Computed values

formula, case, method, remark, result
"indium zinc oxide (amorphous, 5 In per 1 Zn)", "O atom (bonded to 4 In; to 3 In without the defect; 2.65 Å from the defect) at interstitial H (charge -1; as H on metal; nearest metals In at 1.8 Å, In at 2.6 Å, In at 2.7 Å, In at 3.0 Å and In at 3.1 Å)", r2SCAN meta-GGA, such values missed their lab check; a learned potential made the glass; usually not the lowest form at this charge, C_Q(¹⁷O) -2.86 MHz; EFG asymmetry parameter η 0.71
amorphous InGaZnO4 generated with a cooling rate of 3 K/ps, "O atom (bonded to 1 In and 2 Ga; 3.32 Å from the defect) at interstitial H (charge -1; as a hydroxyl; nearest metals Ga at 2.4 Å, Ga at 2.5 Å, Zn at 2.5 Å, Ga at 2.8 Å and In at 2.8 Å)", r2SCAN meta-GGA, "such values missed their lab check; a learned potential made the glass; the structure isn't a minimum in HSE06; metals trap two of the electrons, and in HSE06 such forms are almost never as stable as charge +1; includes a lasting rearrangement of the glass", C_Q(¹⁷O) 5.08 MHz; EFG asymmetry parameter η 0.43
amorphous In-Ga-Zn-O (In:Ga:Zn = 10:1:1), "O atom (bonded to 3 In and 1 Zn; 3.27 Å from the defect) at an O vacancy holding two H (charge +2; as one H on metal and a hydroxyl; the missing O was bonded to 2 In, 1 Ga and 1 Zn; nearest metals In at 2.1 Å, Zn at 2.2 Å, In at 2.2 Å, Ga at 2.4 Å and Ga at 3.7 Å)", HSE06 on r2SCAN geometries, such values missed their lab check; a learned potential made the glass, C_Q(¹⁷O) -1.77 MHz
"gallium zinc oxide (amorphous, 1 Ga per 1 Zn)", "O atom (bonded to 1 Ga and 3 Zn; 2.90 Å from the defect) at an O vacancy holding one H (charge +1; as H on metal; the missing O was bonded to 2 Ga and 2 Zn; nearest metals Ga at 1.8 Å, Zn at 2.0 Å, Ga at 2.5 Å, Zn at 2.7 Å and Zn at 2.9 Å)", LAK on r2SCAN geometries, such values missed their lab check; a learned potential made the glass, C_Q(¹⁷O) -2.16 MHz
"indium gallium oxide (amorphous, 1 In per 1 Ga)", "O atom (bonded to 3 In and 1 Ga at 2.11 to 2.20 Å), defect-free, melt-quenched sample 2", r2SCAN meta-GGA, such values missed their lab check; a learned potential made the glass, C_Q(¹⁷O) -2.53 MHz; EFG asymmetry parameter η 0.12
"indium zinc oxide (amorphous, 1 In per 3 Zn)", "O atom (bonded to 1 In and 3 Zn at 1.97 to 2.11 Å), defect-free, melt-quenched sample 1", r2SCAN meta-GGA, such values missed their lab check; a learned potential made the glass, C_Q(¹⁷O) -2.39 MHz; EFG asymmetry parameter η 0.65
amorphous In2O3, "O atom (neighbours In at 2.06 Å (which has 4 O), In at 2.21 Å (4 O), In at 2.24 Å (5 O); 2.84 Å from the defect) at an O vacancy (charge 0; the missing O was bonded to 3 In; nearest metals In at 1.7 Å, In at 2.0 Å, In at 2.6 Å, In at 3.8 Å and In at 3.8 Å)", r2SCAN meta-GGA, such values missed their lab check; a learned potential made the glass; it may ionize in a larger cell, C_Q(¹⁷O) 5.26 MHz; EFG asymmetry parameter η 0.29
amorphous In-Ga-Zn-O (In:Ga:Zn = 3:1:2), "O atom (bonded to 2 In and 2 Zn at 1.93 to 2.19 Å), defect-free, melt-quenched sample 2", LAK on r2SCAN geometries, such values missed their lab check; a learned potential made the glass, C_Q(¹⁷O) -2.04 MHz
amorphous In-Ga-Zn-O (In:Ga:Zn = 3:1:1), "O atom (bonded to 2 In and 1 Zn at 1.96 to 2.22 Å), defect-free, melt-quenched sample 4", HSE06 on r2SCAN geometries, such values missed their lab check; a learned potential made the glass, C_Q(¹⁷O) 5.11 MHz
amorphous In-Ga-Zn oxide (In:Ga:Zn = 1:3:2), "O atom (of a hydroxyl; neighbours Zn at 2.02 Å (which has 4 O), Ga at 2.14 Å (6 O), In at 2.28 Å (5 O); H at 0.972 Å; 0.97 Å from the defect) at interstitial H (charge +1; as a hydroxyl; nearest metals Zn at 2.4 Å, Zn at 2.5 Å, Ga at 2.6 Å, Zn at 2.7 Å and In at 2.7 Å)", LAK on r2SCAN geometries, such values missed their lab check; a learned potential made the glass, C_Q(¹⁷O) -6.59 MHz; EFG asymmetry parameter η 0.38
amorphous In-Ga-Zn oxide (In:Ga:Zn = 1:1:4), "O atom (bonded to 1 In, 1 Ga and 2 Zn; 2.67 Å from the defect) at interstitial H (charge +1; as a hydroxyl; nearest metals Zn at 2.3 Å, Zn at 2.4 Å, Zn at 2.4 Å, In at 2.5 Å and Zn at 2.6 Å)", LAK on r2SCAN geometries, such values missed their lab check; a learned potential made the glass; includes a lasting rearrangement of the glass, C_Q(¹⁷O) 1.59 MHz
amorphous In-Ga-Zn-O (In:Ga:Zn = 4:2:3), "O atom (bonded to 1 In, 1 Ga and 1 Zn; 2.67 Å from the defect) at interstitial H (charge -1; as H on metal; nearest metals Zn at 1.7 Å, Zn at 1.8 Å, In at 2.4 Å, In at 3.2 Å and Ga at 3.2 Å)", r2SCAN meta-GGA, such values missed their lab check; a learned potential made the glass; usually not the lowest form at this charge; includes a lasting rearrangement of the glass, C_Q(¹⁷O) 4.89 MHz; EFG asymmetry parameter η 0.15